Computed values

compound  case  method  remark  BE(Rh 3d5/2) relative to the Fermi edge with single-line experimental calibration [eV]  Rh 3d5/2 core-level shift with respect to the substrate line [eV]  initial-state Rh 3d5/2 chemical shift referenced to the substrate signal [eV]  final-state relaxation term in BE(Rh 3d5/2) − BE(substrate Rh 3d5/2) [eV]
Rh(111) (clean surface)  surface Rh atom (bonded to 9 Rh, and to Mo of the adsorbate; 0.1 Å below the adsorbate-free surface's top heavy atom) beside intact adsorbed MoCl5, adsorption density 1.01 nm⁻²  r²SCAN ΔSCF on r²SCAN+rVV10 geometries  its lab check passed, but had no case like this; includes a rearrangement of the slab  307.08  -0.14  -0.32  0.18